Crystal  Symmetry  Case  Method  Result
Mg2Zr  I4/mmm  (001) surface  DFT-r2SCAN  work function φ 3.08 eV
Sr$_{8}$CeZr$_{7}$O$_{24}$ (strontium cerium zirconium oxide)  P-1  (0 2 -1) surface  DFT-r2SCAN  surface formation energy 1.20 J/m²
ordered Hg$_{0.4}$Cd$_{0.4}$Zn$_{0.2}$Se  I-4m2  antisite Se on the Cd sublattice  the study of a defect in DD-RSH-CAM (in r2SCAN+rVV10's lattice)  DD-RSH-CAM donor transition level below the conduction band minimum 0.62 eV; depth of the deepest CTL from the closest band edge (DD-RSH-CAM functional) 0.49 eV
Mg7Al22O40  Cm  -  a fit to the RPA's screening (on r2SCAN's bands)  inverse range of the dielectric screening 1.44 Å⁻¹